DFT results

Ta3InB2 in P6_3/mmc by GGA-PBEsol → electronic DOS in a window of about ±0.4 eV centered on the Fermi energy 0.294 states/eV per atom
LaNiAgSi2 in P4/nmm by r2SCAN meta-GGA → electronic DOS in a window of about ±0.4 eV centered on the Fermi energy 0.353 states/eV per atom
Tb3Mn3Ga2Si in P31m, Al incorporated on the Ga sublattice, on 1 of 6 sublattice sites by SCAN+rVV10 → electronic DOS in a window of about ±0.4 eV centered on the Fermi energy 1.240 states/eV per atom, spin polarization around the Fermi energy -53.07 %, net magnetic moment of the simulation cell (spin only) 85.24 Bohr magnetons, maximum local spin moment 5.951 Bohr magnetons
IrCo6Ni5 in Cmmm, Cu incorporated on the Co sublattice (next to 4 Co, 2 Ir and 6 Ni), on 1 of 18 sublattice sites by GGA-PBEsol → electronic DOS in a window of about ±0.4 eV centered on the Fermi energy 1.205 states/eV per atom, spin polarization around the Fermi energy -49.53 %, net magnetic moment of the simulation cell (spin only) 39.38 Bohr magnetons, maximum local spin moment 1.716 Bohr magnetons
Mg6RhAg in I4/mmm, neutral missing Rh atom, 72-atom host supercell by HISS → electronic DOS in a window of about ±0.4 eV centered on the Fermi energy 0.285 states/eV per atom
SnPt3Se8 in P-3m1, In incorporated on the Pt sublattice (site 1 of 2), on 1 of 9 sublattice sites by MS-PBEl → electronic DOS in a window of about ±0.4 eV centered on the Fermi energy 0.156 states/eV per atom
YScPt2 in P2_1/m by HSE06 hybrid DFT → electronic DOS in a window of about ±0.4 eV centered on the Fermi energy 0.434 states/eV per atom
Rh14CuAl in P4/mmm by HISS → electronic DOS in a window of about ±0.4 eV centered on the Fermi energy 0.678 states/eV per atom